Crystal; System; Theory; Remark; Equilibrium trap charge state with EF at Ev of a-HfO2 [e]; Thermodynamically stable charge state for EF at the a-HfO2 CBM [e]
H interstitial near the amorphous HfO2/amorphous Al2O3 interface; on the a-HfO2 side, 2.3 Å from interface 2, bonds: 1 O at charge +1, 2 Hf at charge -1; r2SCAN; "one site in one model; shallow levels aren't counted; its depth differs with its charge"; 1; -1
H interstitial near the amorphous HfO2/amorphous SiO2 interface; on the a-HfO2 side, 4.0 Å from interface 2, bonds: 1 O at charge +1, 3 Hf at charge -1; TASK; "one site in one model; shallow levels aren't counted; its depth differs with its charge"; 1; -1